Simulation summary

| crystal | system | theory | remark | result |
|---|---|---|---|---|
| adsorbed O₂ on Ir(111) bearing 1.9 preadsorbed 1,1,1,5,5,5-hexafluoroacetylacetonate (hfac) groups per nm² | 1.61 nm² cell, hfac: hexafluoroacetylacetonate | optB88-vdW//rev-vdW-DF2 | the same calculation in rev-vdW-DF2 missed its lab check on clean surfaces | adsorption energy (negative if bound) -1.41 eV |
| Ni(CH₂CHCH₂)₂/CH₃-covered δ-Ni₂Si(100) (b < a < c, Ni-terminated, 6.7 CH₃/nm²) | slab cell with a surface area of 1.05 nm² | rev-vdW-DF2 | this method missed its lab check on clean surfaces | adsorption energy (negative if bound) -0.49 eV |
| atom of chlorine bound to the aluminum-terminated (110) face of Al₃Ta already covered with 8.6 carbon atoms per square nanometer | slab cell with a surface area of 1.4 nm² | optB88-vdW//rev-vdW-DF2 | the same calculation in rev-vdW-DF2 missed its lab check on clean surfaces; the surface itself rearranges; the layer rearranges into a lower form than its reference; the layer has a lower arrangement that the search missed; may include a further rebuilding of the surface | adsorption energy (negative if bound) -4.82 eV |
| CF₂/GaAs(100)(2×2) with As–S dimer termination | intact molecule, surface coverage 0.78 nm^-2 | RPBE-D3//r2SCAN+rVV10 | not checked against measurements; at best metastable, as a reacted form is lower in r2SCAN+rVV10; a bond of the surface opens | adsorption energy (negative if bound) -1.25 eV |
| SiMe3F adsorbed on bare monoclinic ZrO2(-111) | intact molecule, surface coverage 0.75 nm^-2 | RPBE-D3//r2SCAN+rVV10 | not checked against measurements; at best metastable, as a reacted form is lower in r2SCAN+rVV10 | adsorption energy (negative if bound) -0.80 eV |
| Hf(NEtMe)4 adsorbed on bare MgO(100) | intact molecule, surface coverage 0.71 nm^-2 | HSE06-D3//r2SCAN+rVV10 | not checked against measurements | adsorption energy (negative if bound) -2.32 eV |
| CO/Ge(111):H, with each top-layer Ge bonded to a single H | intact molecule, surface coverage 0.80 nm^-2 | r2SCAN+rVV10 | not checked against measurements | adsorption energy (negative if bound) -0.07 eV |
| Si₃H₈ on MnP-type RhSi(011) (axes b < a < c), Si termination, precovered with 8.8 Cl per nm² | slab cell with a surface area of 1.58 nm² | r2SCAN+rVV10//rev-vdW-DF2 | the same calculation in rev-vdW-DF2 missed its lab check on clean surfaces | adsorption energy (negative if bound) -0.83 eV |
| SiF₂ on a distorted clean cubic TaN(100) surface | intact molecule, surface coverage 0.65 nm^-2 | rev-vdW-DF2 | the same calculation in r2SCAN+rVV10 missed its lab check; the thin slab distorts; the surface is metastable, as it has a lower form; a bond of the surface opens | adsorption energy (negative if bound) -3.88 eV |
| pyridine adsorbed on bare GaSb(110) | coverage 0.63 per nm², intact | rev-vdW-DF2//r2SCAN+rVV10 | the same calculation in r2SCAN+rVV10 missed its lab check | adsorption energy (negative if bound) -1.11 eV |
| adsorbed Ni(CO)₄ on the silicon-terminated (111) surface of NiSi₂ already bearing 2.6 N(CH₃)₂ per square nanometer | slab cell with a surface area of 1.15 nm² | rev-vdW-DF2 | this method missed its lab check on clean surfaces; an adsorbed state may be short-lived | adsorption energy (negative if bound) -0.56 eV; change in adsorption energy from the clean surface (positive if weaker) -0.19 eV |
| SiCl₄ adsorbed on an IrSi(011) slab (axes b < a < c), Si-terminated and precovered with 7.6 Cl per nm² | slab cell with a surface area of 1.57 nm² | rev-vdW-DF2 | this method missed its lab check on clean surfaces | adsorption energy (negative if bound) -0.34 eV; change in adsorption energy from the clean surface (positive if weaker) 0.10 eV |
| atomic F adsorbed on Si-terminated tetragonal MoSi₂(112) precovered with 16.9 F per nm² | slab cell with a surface area of 1.24 nm² | RPBE//rev-vdW-DF2 | the same calculation in rev-vdW-DF2 missed its lab check on clean surfaces; the surface itself rearranges; the layer has a lower arrangement that the search missed; may include a further rebuilding of the surface | adsorption energy (negative if bound) -3.88 eV; change in adsorption energy from the clean surface (positive if weaker) 1.33 eV |
| SiH4 adsorbed on Si-terminated tetragonal WSi2(112) precovered with 6.4 Br per nm² | 1.24 nm² cell | rev-vdW-DF2 | this method missed its lab check on clean surfaces; the surface itself rearranges; the layer has a lower arrangement that the search missed | adsorption energy (negative if bound) -0.21 eV; change in adsorption energy from the clean surface (positive if weaker) 0.02 eV |
| Mo(CO)₆ adsorbed on single-layer WS₂ without a substrate | intact molecule, surface coverage 0.72 nm^-2 | rev-vdW-DF2//r2SCAN+rVV10 | not checked against measurements | adsorption energy (negative if bound) -0.33 eV |
| adsorbed N₂H₄ on Ru(0001) with preadsorbed C₂H₅ at 5.9 per nm² | slab cell with a surface area of 1.02 nm² | optB88-vdW//rev-vdW-DF2 | the same calculation in rev-vdW-DF2 missed its lab check on clean surfaces | adsorption energy (negative if bound) -0.52 eV; change in adsorption energy from the clean surface (positive if weaker) 1.16 eV |
| AlN(10-10) with one OH on each top Al and one H on each top N, with adsorbed NH₂ | intact molecule, surface coverage 1.08 nm^-2 | r2SCAN+rVV10 | not checked against measurements; the surface is metastable, as it has a lower form | adsorption energy (negative if bound) -0.42 eV |
| OH adsorbed on bare β-Si3N4(10-10) | coverage 0.76 per nm², intact | RPBE-D3//r2SCAN+rVV10 | not checked against measurements | adsorption energy (negative if bound) -5.37 eV |
| MoF₆ on the (110) surface of molybdenum precovered with 14.3 aluminum atoms per nm² | slab cell with a surface area of 1.12 nm² | rev-vdW-DF2 | this method missed its lab check on clean surfaces; an adsorbed state may be short-lived | adsorption energy (negative if bound) -3.46 eV; change in adsorption energy from the clean surface (positive if weaker) -0.87 eV |
| B₂H₆ + bare wurtzite ZnO(10-10) system | intact molecule, surface coverage 0.75 nm^-2 | ωB97M-V//r2SCAN+rVV10 | not checked against measurements; at best metastable, as a reacted form is lower in r2SCAN+rVV10 | adsorption energy (negative if bound) -0.66 eV |
| adsorbed SiH₄ on the silicon-terminated (10-12) surface of TaSi₂ already bearing 7.9 CH₃ per square nanometer | slab cell with a surface area of 1.53 nm² | r2SCAN+rVV10//rev-vdW-DF2 | the same calculation in rev-vdW-DF2 missed its lab check on clean surfaces; the surface itself rearranges; the layer rearranges into a higher form than its reference, and a lower one may exist; it may split as it lands; the layer has a lower arrangement that the search missed | adsorption energy (negative if bound) -1.08 eV |
| Al(C₂H₅)₃ adsorbate on the CoAl(110) slab with mixed Al–Co termination and a pre-existing adlayer of 2.2 PF₃ units per nm² | slab cell with a surface area of 0.91 nm² | r2SCAN+rVV10//rev-vdW-DF2 | the same calculation in rev-vdW-DF2 missed its lab check on clean surfaces; an adsorbed state may be short-lived; it may split as it lands; the slab's lower magnetic state isn't used | adsorption energy (negative if bound) -1.52 eV; change in adsorption energy from the clean surface (positive if weaker) 0.37 eV |
| H₂ on MeCp-covered Rh(211) (MeCp coverage 2.2 nm⁻²) | slab cell with a surface area of 1.78 nm² | r2SCAN+rVV10//rev-vdW-DF2 | the same calculation in rev-vdW-DF2 missed its lab check on clean surfaces; an adsorbed state may be short-lived; it may split as it lands; the slab's lower magnetic state isn't used | adsorption energy (negative if bound) -0.55 eV |
| Ru(CO)5 adsorbed on Al-terminated RuAl(100) precovered with 6.2 CO per nm² | 1.61 nm² cell | optB88-vdW//rev-vdW-DF2 | the same calculation in rev-vdW-DF2 missed its lab check on clean surfaces | adsorption energy (negative if bound) -2.25 eV; change in adsorption energy from the clean surface (positive if weaker) -0.10 eV |